crystal & method & remark & thermochemical reaction threshold ΔE(0 K) [eV] \\
\hline
gas-phase dissociative ionization e⁻ + Sn(iPr)(NMe2)3 → Sn(iPr)(NMe2)2 + NMe2⁺ (rearranged) + 2 e⁻ & ωB97M-V//ωB97X-D3(BJ) & not checked against measurements & 8.29 \\